Simulation summary

At the SevenNet-0 (machine-learned potential) level, MgTi2C (space group R-3m) (+5.4% shear strain between [11-20] and [0001]) shows an energy difference ΔE with respect to the unstrained lattice of 3.304 meV/atom and a shear stress component of 1.269 GPa.
According to PET-MAD-S 1.6 (machine-learned potential), CdZn2Hg3Se3Te3 (space group Cm) has an atomic volume of 30.0 Å³ per atom.
At the PET-OMat-S (machine-learned potential) level, Cu2BeSiTeSe3 (space group P1) (50% unlike-species pairs, P1 ordering) shows an atomic volume of 21.8 Å³ per atom.
At the r²SCAN level, HgAg2SiSe2Te2 (space group Pm) shows an atomic volume of 28.5 Å³ per atom.
At the PBEsol level, TiTaCoSi2 (space group I-4m2) shows a calculated density of 7.673 g/cm^3, an average nearest-neighbor distance of 2.447 Å, an a-axis lattice constant of 3.680 Å, a c-axis lattice parameter of 10.99 Å and a ⟨d⟩ from the Ti site to its 8 NNs of 2.835 Å.
According to MACE-MPA-0 (machine-learned potential), AuPt6Fe (space group I4/mmm) has a Voigt–Reuss–Hill shear modulus of 67.74 GPa, an aggregate Young's modulus Y (VRH) of 184.6 GPa, a maximum phonon frequency at Γ (simulation cell) of 190.5 cm-1, a VRH Poisson's ratio of 0.363, a longitudinal sound speed in the polycrystalline material of 4.074 km s⁻¹ and a transverse wave speed cT in a polycrystalline solid of 1.891 km s⁻¹.
At the MGGAC level, AlGa3N3Sb (space group Pm) shows a DOS within ~0.2 eV of EF of 0.155 states/eV per atom.
According to vdW-DF3-opt2, CsCl-type LaIn (space group Pm-3m) has a DOS within ~0.2 eV of EF of 0.584 states/eV per atom and a mean Fermi speed of 3.286 10⁵ m/s.